Simulation summary

SevenNet-l3i5 (machine-learned potential) gives ordered Hf₀.₅Zr₀.₅MoSi in Pmn2₁, orthorhombic a bulk modulus of 160 GPa. r²SCAN gives RhNiCu₂ in R3̄m, rhombohedral a formation energy of 0.08 eV/atom. HISS gives P substituting for Si (site 10 of 11) in Sn3Si11C2 in P3m1 (2.27% P) (remark: doubtful: the cells may differ in a second way, such as a distortion that only some of them made, so their differences needn't come from the stated change) a density of states within about 0.4 eV of the Fermi level of 0.083 states/eV per atom. vdW-DF3-opt2 predicts that the SrP₂ (001) surface in P2₁/c, monoclinic (d_slab = 5.9 Å) has an electron affinity of 3.39 eV. HISS gives the (001) surface of YZn2Ge2 in Cmcm (4.0 Å film) a calculated band gap of 0.00 eV. MS1 predicts that Cd₂HgSSe₂ in Cmc2₁, orthorhombic has a mean electron effective mass of 0.06 m_e. r²SCAN predicts that a Ga_In center (site 3 of 3) in In₆AlP₇ in C2, monoclinic (1 in every 12 substituted) has a lattice constant a of 12.99 Å, a lattice constant b of 5.808 Å, a lattice constant c of 9.178 Å, a mean distance from the doped site to its 4 nearest neighbours of 2.395 Å and a change in volume per atom of -1.673 %. GGA-PBEsol gives an Ag_Cu center in stannite-type Cu₂HgSnSe₄ (1 in every 8 substituted) a calculated gap between filled and empty levels of 0.000 eV. r²SCAN gives a neutral V_Ti center (14-fold site) in Ti₃W in Cmcm, orthorhombic (simulation box of 32 atoms) a largest shift of a host atom of 0.286 Å. PET-OMAD-S (machine-learned potential) gives Bi substituting for Sn (6-fold site) in YV6Sn6 in P6/mmm (1 in 18) a substitution energy of 0.86 eV. HSE12+SOC predicts that the Sr₂HfBiO₆ (010) surface in P2₁/c, monoclinic (d_slab = 6.0 Å) (remark: doubtful: this k-mesh is coarse for a metal) has a work function of 5.20 eV. GGA-PBEsol gives YNi₂Al₂ in I4/mmm, tetragonal a density of states within about 0.2 eV of the Fermi level of 0.829 states/eV per atom, a shear modulus (Hill average) of 30.54 GPa, a Young's modulus (Hill average) of 84.15 GPa, an elastic constant C11 of 139.4 GPa, an elastic constant C12 of 92.72 GPa and an elastic constant C13 of 104.9 GPa.